DFT results

formula; symmetry; theory; result
PbZnBr4; I41/amd; HSE06; "theoretical min. direct gap 4.24 eV; theoretical fundamental gap including spin–orbit effects 3.46 eV; theoretical lowest direct bandgap including spin-orbit interaction 3.47 eV"
monoclinic Tl₂MgV₃F₁₂; C2/m; r2SCAN+U; "J_s 0.29 T; Fermi-level spin polarization 100 %"